Calculated properties

Calculations on As_Si in ZrSi₂(021) (Si-terminated, top-plane site) (axis convention c < a < b) with r2SCAN+rVV10 on rescaled rev-vdW-DF2 geometries (remark: the same calculation in rev-vdW-DF2 missed its lab check on pure metals) yield a substitution energy (As taken from gaseous AsH3 minus 3/2 H2, Si returned to solid Si) of -1.91 eV and a segregation energy (from the like site 5.6 Å deep, negative if this site is favored) of -1.29 eV. Calculations on the surface reaction Mo(CH₂CHCHCH₂)₃_ads → Mo(CH₂CHCHCH₂)₂(CH₂CHCHCH)_ads + H_ads on single-crystal Mo(110) with optB88-vdW//rev-vdW-DF2 (remark: this method puts whole depositions too far uphill) yield a reaction energy (each species adsorbed separately) of -1.09 eV.